Calculated properties

formula; space group; functional; result
Sn7Ge3Si2; P3m1; PET-MAD-S 1.6 (machine-learned potential); "GH 24.92 GPa; polycrystalline Young's modulus (Hill) 63.99 GPa; elastic tensor component C11 85.20 GPa; elastic tensor component C12 32.02 GPa; elastic tensor component C13 28.73 GPa; elastic tensor component C33 94.72 GPa"
AlBGa2N2P2; Pm, no. 6; PET-OMat-S (machine-learned potential); "GH 80.23 GPa; polycrystalline Young's modulus (Hill) 197.7 GPa; highest Γ-point phonon frequency of the simulation cell 820.3 1/cm; mixing enthalpy with respect to Pmn21 GaAlNP and Pmn21 GaBNP 61.56 meV per atom; polycrystalline Poisson's ratio ν (Hill average) 0.232; Vickers hardness HV from an empirical formula 12.12 GPa"
Al2As3In3P2; Cm, no. 8; SevenNet-l3i5 (machine-learned potential); "GH 30.94 GPa; polycrystalline Young's modulus (Hill) 78.94 GPa; polycrystalline Poisson's ratio ν (Hill average) 0.276; Vickers hardness HV from an empirical formula 4.673 GPa; polycrystalline longitudinal sound velocity 4.769 km/s; polycrystalline transverse sound velocity 2.655 km/s"
Bi4S5Sb4SeTe6; Pm, no. 6; PET-OMAD-S+D3(BJ) (machine-learned potential); "GH 22.24 GPa; polycrystalline Young's modulus (Hill) 57.77 GPa; highest Γ-point phonon frequency of the simulation cell 248.6 1/cm; mixing enthalpy with respect to R3m Bi2Sb2S3Te3 and R3m Bi2Sb2Se3Te3 2.464 meV per atom; polycrystalline Poisson's ratio ν (Hill average) 0.299"
Ba2ZrSnO6; Fm-3m; WC; "GH 95.96 GPa; polycrystalline Young's modulus (Hill) 238.3 GPa; polycrystalline Poisson's ratio ν (Hill average) 0.242; polycrystalline longitudinal sound velocity 6.505 km/s; polycrystalline transverse sound velocity 3.797 km/s; elastic Debye temperature θD 514.3 K"
Li2NbO6Ta; R3, no. 146; GGA-PBEsol; "GH 41.93 GPa; polycrystalline Young's modulus (Hill) 108.6 GPa; mixing enthalpy with respect to R-3 LiNbO3 and R-3 LiTaO3 0.653 meV per atom"
Ge2PbPd4Sn; Cc, no. 9; PET-OMAD-S (machine-learned potential); "GH 37.46 GPa; polycrystalline Young's modulus (Hill) 101.5 GPa; highest Γ-point phonon frequency of the simulation cell 232.6 1/cm; mixing enthalpy with respect to Pmn21 Pd2SnGe and Pmn21 Pd2PbGe 0.705 meV per atom; polycrystalline Poisson's ratio ν (Hill average) 0.354; polycrystalline longitudinal sound velocity 3.979 km/s"
CoFe2Ni2Pt3; Fmm2, no. 42; PET-OMat-S (machine-learned potential); "GH 80.79 GPa; polycrystalline Young's modulus (Hill) 211.5 GPa; highest Γ-point phonon frequency of the simulation cell 250.2 1/cm; mixing enthalpy with respect to Pmm2 FePt2Ni and Pmm2 FeCo2Ni -4.982 meV per atom"
Cu4Mn2PtS8Sn; Amm2, no. 38; MACE-MPA-0 (machine-learned potential); "GH 17.13 GPa; polycrystalline Young's modulus (Hill) 47.46 GPa; highest Γ-point phonon frequency of the simulation cell 319.0 1/cm; polycrystalline Poisson's ratio ν (Hill average) 0.386; polycrystalline longitudinal sound velocity 4.308 km/s; polycrystalline transverse sound velocity 1.858 km/s"
Ca4SnPbO8; P2/m; r2SCAN+rVV10; "GH 66.02 GPa; polycrystalline Young's modulus (Hill) 169.1 GPa; highest Γ-point phonon frequency of the simulation cell 609.1 1/cm; mixing enthalpy with respect to Pbam Ca2PbO4 and Pbam Ca2SnO4 3.907 meV per atom; polycrystalline Poisson's ratio ν (Hill average) 0.281; polycrystalline longitudinal sound velocity 6.281 km/s"
Ge2Si4W3; Fmm2, no. 42; SevenNet-0 (machine-learned potential); "GH 56.96 GPa; polycrystalline Young's modulus (Hill) 155.3 GPa"
I2SSb2Se; P21/m, no. 11; PBE+D3(BJ); "GH 12.12 GPa; polycrystalline Young's modulus (Hill) 30.65 GPa"